DFT results

| compound | case | functional | remark | result |
|---|---|---|---|---|
| N_O defect near the interface between amorphous Al2O3 and the amorphous InGaZn4O7 beneath it | layer: amorphous Al2O3, distance from interface 1: 0.0 Å, bonded atoms: 2 Al + 2 Zn | r²SCAN | one site in one model; the glass itself may hold the carrier; includes a wider rearrangement of the stack; not converged with the cell's size; the same calculation in HSE06 missed its lab check | (+2/+1) charge transition level above the VBM of amorphous InGaZn4O7 0.69 eV |
| oxygen interstitial close to the amorphous HfO2/amorphous InGaZn4O7 interface | interface 2, 0.3 Å deep in a-HfO2, charge +2 bonded to 1 O, charge -2 bonded to 1 Hf + 1 In + 1 Zn | r²SCAN | one site in one model; a metastable level in HSE06; the glass itself may hold the carrier; includes a wider rearrangement of the stack; not converged with the cell's size; the same calculation in HSE06 missed its lab check | (-1/-2) charge transition level above the VBM of amorphous InGaZn4O7 0.95 eV |